DFT results

Compound & System & Theory & Remark & Result \\
\hline
clean NiAl(110) surface & surface Al atom (bonded to 6 Ni and 3 Al, and to O of the adsorbate; 0.1 Å above the adsorbate-free surface's top heavy atom; one of 3 alike) beside reacted O3 (split into 3 × O (on Al and Ni)), 1.08 nm⁻² coverage & RPBE ΔSCF on r²SCAN+rVV10 geometries & its lab check passed, but had no case like this; other products may be lower & Al 2p3/2 CLS relative to the substrate component 0.27 eV \\
dried a-SiO$_2$ with strained, exposed Si atoms and 1.4 free OH groups per nm² & Al atom (bonded to O and 2 C, and to O of the surface) of intact adsorbed AlMe2(OiPr), 0.69 nm⁻² coverage & PBEsol ΔSCF on r²SCAN+rVV10 geometries & not checked against measurements; one small patch, and a learned potential made the glass; the surface is metastable, as it has a lower form; at best metastable, as a reacted form is lower & relative Al 2p3/2 binding energy (zero at Al bonded to O and 2 C in gas-phase Me2AlOiPr) 0.31 eV \\
clean RuAl(110) surface & Al atom (bonded to 2 C, and to 2 Ru of the surface) of intact adsorbed AlHMe2, 1.00 nm⁻² coverage & RPBE ΔSCF on r²SCAN+rVV10 geometries & its lab check passed, but had no case like this; partly dissociated, with a bond stretched by over 18%; at best metastable, as a reacted form is lower & Al 2p3/2 CLS relative to the substrate component 0.17 eV \\
AlN(0001) with its top Al layer fully capped by NH$_2$ and NH$_3$ in a 3:1 ratio & surface Al atom (bonded to 3 N, and to F of the adsorbate; 1.9 Å below the adsorbate-free surface's top heavy atom) beside reacted XeF2 (split into Xe (with no bond to the surface), F (with no bond to the surface) and F (on Al)), 1.00 nm⁻² coverage & PBEsol ΔSCF on r²SCAN+rVV10 geometries & its lab check passed, but had no case like this; the slab has an unscreened polarization field; the slab's own field lowers the top's lines by roughly 0.55 eV against the substrate's; other products may be lower & Al 2p3/2 CLS relative to the substrate component -0.08 eV \\
non-crystalline Al$_2$O$_3$ carrying 7.2 OH per nm² of surface & surface Al atom (bonded to 5 O, and to O of the adsorbate; 1.8 Å below the adsorbate-free surface's top heavy atom) beside intact adsorbed Ti(OMe)4, 0.90 nm⁻² coverage & HSE06 ΔSCF on r²SCAN+rVV10 geometries & its lab check passed, but had no case like this; one small patch, and a learned potential made the glass; the surface is metastable, as it has a lower form & Al 2p3/2 CLS relative to the substrate component 0.81 eV \\
bare Rh(111) & Al atom (bonded to 3 Cl, and to 3 Rh of the surface) of intact adsorbed AlCl3, coverage 1.01 per nm² & r²SCAN ΔSCF on r²SCAN+rVV10 geometries & not checked against measurements; at best metastable, as a reacted form is lower & ΔE$_B$(Al 2p3/2) relative to Al bound to 3 Cl in AlCl$_3$(g), with the adsorbate-free work function φ added to the Fermi-referenced E$_B$ -3.91 eV; initial-state component of the Al 2p3/2 XPS chemical shift with respect to Al coordinated by 3 Cl in gaseous AlCl$_3$, after addition of the adsorbate-free substrate's work function -1.02 eV; relaxation contribution to the Al 2p3/2 chemical shift relative to Al bonded to 3 Cl in the free AlCl$_3$ molecule, after addition of the adsorbate-free substrate's work function -2.89 eV \\
p(2×2)-O/Ir(111) (0.25 ML, fcc hollow) & Al atom (in C4H10AlO; bonded to O and C, and to O and Ir of the surface) of reacted AlMe2(OiPr) (split into C4H10AlO (on Ir and O) and CH3 (on O)), 0.98 nm⁻² coverage & RPBE ΔSCF on r²SCAN+rVV10 geometries & not checked against measurements; other products may be lower & core-level Al 2p3/2 binding-energy shift (relative to Al bonded to O and 2 C in gaseous AlMe2(OiPr), after adding the adsorbate-free surface's work function) -1.34 eV \\